- AlInTi₄ in P6̄m2: MACE-MPA-0 (machine-learned potential) elastic stiffness constant C44 59.16 GPa, Poisson's ratio ν_H in the Hill approximation 0.279, longitudinal wave speed c_L in a polycrystal 6.336 km s⁻¹, transverse elastic wave velocity in the polycrystal 3.506 km s⁻¹, Debye temperature (elastic) 447.4 K
- TiAlSi in P-62m: PET-OMAD-S (machine-learned potential) elastic stiffness constant C44 66.82 GPa, Poisson's ratio ν_H in the Hill approximation 0.287, longitudinal wave speed c_L in a polycrystal 7.487 km s⁻¹, transverse elastic wave velocity in the polycrystal 4.091 km s⁻¹, Debye temperature (elastic) 553.4 K
- Rb₂CsSbF₆ in R3: PET-MAD-S 1.6 (machine-learned potential) elastic stiffness constant C44 6.55 GPa, maximum zone-centre vibrational frequency of the computational cell 456.6 cm^-1, energy relative to the composition-weighted average of Rb₃SbF₆ and Cs₃SbF₆ in their R3 forms 2.649 meV atom⁻¹, Poisson's ratio ν_H in the Hill approximation 0.385, longitudinal wave speed c_L in a polycrystal 2.784 km s⁻¹, transverse elastic wave velocity in the polycrystal 1.206 km s⁻¹
- WMnFeAl in F-43m: BEEF-vdW elastic stiffness constant C44 148.3 GPa, Poisson's ratio ν_H in the Hill approximation 0.253, longitudinal wave speed c_L in a polycrystal 6.412 km s⁻¹, transverse elastic wave velocity in the polycrystal 3.689 km s⁻¹, Debye temperature (elastic) 524.0 K
- InAg₂Ca in Fm3̄m: DFT (r2SCAN) elastic stiffness constant C44 27.01 GPa, Poisson's ratio ν_H in the Hill approximation 0.359, longitudinal wave speed c_L in a polycrystal 3.482 km s⁻¹, transverse elastic wave velocity in the polycrystal 1.632 km s⁻¹, Debye temperature (elastic) 196.6 K
- WRh3 in Pm-3m: vdW-DF3-opt2 elastic stiffness constant C44 198.0 GPa, Poisson's ratio ν_H in the Hill approximation 0.267, longitudinal wave speed c_L in a polycrystal 6.036 km s⁻¹, transverse elastic wave velocity in the polycrystal 3.402 km s⁻¹, Debye temperature (elastic) 465.9 K
- ZnBaGe₃ in I4mm: MACE-MPA-0 (machine-learned potential) elastic stiffness constant C44 25.28 GPa, Poisson's ratio ν_H in the Hill approximation 0.344, longitudinal wave speed c_L in a polycrystal 3.583 km s⁻¹, transverse elastic wave velocity in the polycrystal 1.749 km s⁻¹, Debye temperature (elastic) 204.7 K
- Al₂GaN₂P in I4̄m2: PET-OMat-S (machine-learned potential) elastic stiffness constant C44 83.62 GPa, Poisson's ratio ν_H in the Hill approximation 0.282, Vickers hardness (empirical model) 10.15 GPa, longitudinal wave speed c_L in a polycrystal 7.793 km s⁻¹, transverse elastic wave velocity in the polycrystal 4.297 km s⁻¹, Debye temperature (elastic) 593.1 K
- Nb3Co in Fm-3m: DFT (PBEsol) elastic stiffness constant C44 70.96 GPa, Poisson's ratio ν_H in the Hill approximation 0.320, longitudinal wave speed c_L in a polycrystal 5.862 km s⁻¹, transverse elastic wave velocity in the polycrystal 3.016 km s⁻¹, Debye temperature (elastic) 403.3 K
- SrPtTe in I41md: hybrid DFT (HSE06) elastic stiffness constant C44 13.56 GPa, Poisson's ratio ν_H in the Hill approximation 0.360, longitudinal wave speed c_L in a polycrystal 3.421 km s⁻¹, transverse elastic wave velocity in the polycrystal 1.602 km s⁻¹, Debye temperature (elastic) 179.2 K
- CdBaOTe in P6₃mc: PET-OMAD-S+D3(BJ) (machine-learned potential) elastic stiffness constant C44 24.08 GPa, Poisson's ratio ν_H in the Hill approximation 0.320, longitudinal wave speed c_L in a polycrystal 3.470 km s⁻¹, transverse elastic wave velocity in the polycrystal 1.787 km s⁻¹, Debye temperature (elastic) 200.3 K
- MgLa2Zn in Fm-3m: DFT (PBEsol) elastic stiffness constant C44 39.04 GPa, direction-averaged Drude plasma frequency 3.870 eV, directionally averaged resistivity–mean free path product 14.43 10⁻¹⁶ Ω m², Poisson's ratio ν_H in the Hill approximation 0.272, longitudinal wave speed c_L in a polycrystal 3.638 km s⁻¹, transverse elastic wave velocity in the polycrystal 2.036 km s⁻¹
- CaBaBO₃F in P6̄: SevenNet-l3i5 (machine-learned potential) elastic stiffness constant C44 29.09 GPa, Poisson's ratio ν_H in the Hill approximation 0.324, longitudinal wave speed c_L in a polycrystal 5.181 km s⁻¹, transverse elastic wave velocity in the polycrystal 2.642 km s⁻¹, Debye temperature (elastic) 354.1 K
- Os₂SrO₆ in P3̄1m: SevenNet-l3i5 (machine-learned potential) elastic stiffness constant C44 26.20 GPa, Poisson's ratio ν_H in the Hill approximation 0.341, longitudinal wave speed c_L in a polycrystal 4.085 km s⁻¹, transverse elastic wave velocity in the polycrystal 2.005 km s⁻¹, Debye temperature (elastic) 275.6 K
- Zn₂Ca₂SiGe in P6̄m2: PET-OMAD-S (machine-learned potential) elastic stiffness constant C44 38.82 GPa, Poisson's ratio ν_H in the Hill approximation 0.187, longitudinal wave speed c_L in a polycrystal 5.160 km s⁻¹, transverse elastic wave velocity in the polycrystal 3.203 km s⁻¹, Debye temperature (elastic) 383.2 K
- AuAgCu2 in I4/mmm: EAM (force field) elastic stiffness constant C44 60.44 GPa, Poisson's ratio ν_H in the Hill approximation 0.393, longitudinal wave speed c_L in a polycrystal 3.663 km s⁻¹, transverse elastic wave velocity in the polycrystal 1.536 km s⁻¹, Debye temperature (elastic) 211.6 K
- Pd₃Ti₃GeSi₂ in P6̄2m: PET-OMat-S (machine-learned potential) elastic stiffness constant C44 85.30 GPa, Poisson's ratio ν_H in the Hill approximation 0.327, longitudinal wave speed c_L in a polycrystal 5.759 km s⁻¹, transverse elastic wave velocity in the polycrystal 2.921 km s⁻¹, Debye temperature (elastic) 392.0 K
- PtV₈ in I4/mmm: MACE-MPA-0 (machine-learned potential) elastic stiffness constant C44 54.00 GPa, Poisson's ratio ν_H in the Hill approximation 0.371, longitudinal wave speed c_L in a polycrystal 5.948 km s⁻¹, transverse elastic wave velocity in the polycrystal 2.692 km s⁻¹, Debye temperature (elastic) 378.9 K
- In3Ga2Al2P7 in R3m: PET-OMAD-S+D3(BJ) (machine-learned potential) elastic stiffness constant C44 29.74 GPa, Poisson's ratio ν_H in the Hill approximation 0.304, Vickers hardness (empirical model) 5.280 GPa, longitudinal wave speed c_L in a polycrystal 5.500 km s⁻¹, transverse elastic wave velocity in the polycrystal 2.918 km s⁻¹, Debye temperature (elastic) 347.6 K
- Zn₆SSe₅ in P3m1: PET-OMat-S (machine-learned potential) elastic stiffness constant C44 23.53 GPa, Poisson's ratio ν_H in the Hill approximation 0.292, longitudinal wave speed c_L in a polycrystal 4.354 km s⁻¹, transverse elastic wave velocity in the polycrystal 2.360 km s⁻¹, Debye temperature (elastic) 275.5 K
- Ga₄MgSr in P6/mmm: PET-MAD-S 1.6 (machine-learned potential) elastic stiffness constant C44 27.00 GPa, Poisson's ratio ν_H in the Hill approximation 0.336, longitudinal wave speed c_L in a polycrystal 3.881 km s⁻¹, transverse elastic wave velocity in the polycrystal 1.929 km s⁻¹, Debye temperature (elastic) 231.9 K
- CuIr₂Hf in I4/mmm: PET-OMat-S (machine-learned potential) elastic stiffness constant C44 94.45 GPa, Poisson's ratio ν_H in the Hill approximation 0.356, longitudinal wave speed c_L in a polycrystal 4.201 km s⁻¹, transverse elastic wave velocity in the polycrystal 1.988 km s⁻¹, Debye temperature (elastic) 268.2 K
- Y4C2SbAs in P-6m2: PET-OMat-S (machine-learned potential) elastic stiffness constant C44 47.60 GPa, Poisson's ratio ν_H in the Hill approximation 0.294, longitudinal wave speed c_L in a polycrystal 4.977 km s⁻¹, transverse elastic wave velocity in the polycrystal 2.690 km s⁻¹, Debye temperature (elastic) 322.6 K
- AlNbTaTi in F4̄3m: DFT (LDA) elastic stiffness constant C44 66.36 GPa, Poisson's ratio ν_H in the Hill approximation 0.371, longitudinal wave speed c_L in a polycrystal 5.125 km s⁻¹, transverse elastic wave velocity in the polycrystal 2.318 km s⁻¹, Debye temperature (elastic) 307.0 K
- ScBa₂O₃Cl in P4/nmm: MACE-MPA-0 (machine-learned potential) elastic stiffness constant C44 28.99 GPa, Poisson's ratio ν_H in the Hill approximation 0.268, longitudinal wave speed c_L in a polycrystal 4.716 km s⁻¹, transverse elastic wave velocity in the polycrystal 2.654 km s⁻¹, Debye temperature (elastic) 326.1 K
- GaIn₅Sb₆ in P31m: DFT (PBEsol) elastic stiffness constant C44 17.52 GPa, Poisson's ratio ν_H in the Hill approximation 0.290, Vickers hardness (empirical model) 3.233 GPa, longitudinal wave speed c_L in a polycrystal 3.573 km s⁻¹, transverse elastic wave velocity in the polycrystal 1.942 km s⁻¹, Debye temperature (elastic) 200.1 K
- CuScMg₂ in F4̄3m: DFT (PBEsol) elastic stiffness constant C44 52.13 GPa, direction-averaged Drude plasma frequency 3.768 eV, directionally averaged resistivity–mean free path product 16.08 10⁻¹⁶ Ω m², Poisson's ratio ν_H in the Hill approximation 0.272, longitudinal wave speed c_L in a polycrystal 5.444 km s⁻¹, transverse elastic wave velocity in the polycrystal 3.048 km s⁻¹
- Ta2Mo in P4/nmm: PET-OMat-S (machine-learned potential) elastic stiffness constant C44 54.37 GPa, Poisson's ratio ν_H in the Hill approximation 0.374, longitudinal wave speed c_L in a polycrystal 4.402 km s⁻¹, transverse elastic wave velocity in the polycrystal 1.974 km s⁻¹, Debye temperature (elastic) 256.1 K
- Sc3AuIn2Al3 in P-62m: PET-OMAD-S (machine-learned potential) elastic stiffness constant C44 63.66 GPa, Poisson's ratio ν_H in the Hill approximation 0.268, longitudinal wave speed c_L in a polycrystal 4.935 km s⁻¹, transverse elastic wave velocity in the polycrystal 2.778 km s⁻¹, Debye temperature (elastic) 342.1 K
- Sn₂NiCaGe in I4mm: MACE-MPA-0 (machine-learned potential) elastic stiffness constant C44 16.10 GPa, Poisson's ratio ν_H in the Hill approximation 0.358, longitudinal wave speed c_L in a polycrystal 3.730 km s⁻¹, transverse elastic wave velocity in the polycrystal 1.754 km s⁻¹, Debye temperature (elastic) 208.1 K
- GaCu₂BSe₄ in I4̄: SevenNet-l3i5+D3(BJ) (machine-learned potential) elastic stiffness constant C44 30.35 GPa, Poisson's ratio ν_H in the Hill approximation 0.344, longitudinal wave speed c_L in a polycrystal 4.239 km s⁻¹, transverse elastic wave velocity in the polycrystal 2.067 km s⁻¹, Debye temperature (elastic) 258.8 K
- NiFeLa₂O₆ in R3̄: PET-OMat-S (machine-learned potential) elastic stiffness constant C44 64.62 GPa, Poisson's ratio ν_H in the Hill approximation 0.303, longitudinal wave speed c_L in a polycrystal 5.924 km s⁻¹, transverse elastic wave velocity in the polycrystal 3.151 km s⁻¹, Debye temperature (elastic) 456.8 K